Simulation summary

Within RS-DDH, S replacing P (SP) in tetragonal CuAl3P2Se2 [#115] (1 out of 8) (remark: doubtful: a missing or small moment may come from starting with too little spin, or none) is found to have a total magnetic moment per cell of 0.000 Bohr magnetons and a maximum local spin moment of 0.000 Bohr magnetons.
Within PBEsol, Ni replacing Cu (NiCu) in trigonal YScCu2O4 [#164] (1 out of 8) is found to have a total magnetic moment per cell of 1 Bohr magnetons and a maximum local spin moment of 0.846 Bohr magnetons.
A neutral Cu-on-Y antisite in LaYCu2O2Te2 [P4mm] (32-atom cell) was studied in vdW-DF-cx (remark: doubtful), where its total magnetic moment per cell equals 0.313 Bohr magnetons and its maximum local spin moment equals 0.156 Bohr magnetons.
Within AK13, a neutral vacancy on the vanadium sublattice (v_V) (site 2 of 2) in rhombohedral V2CrGaO6 [#146] (periodic cell with 40 atoms) is found to have a total magnetic moment per cell of 1 Bohr magnetons and a maximum local spin moment of 2.871 Bohr magnetons.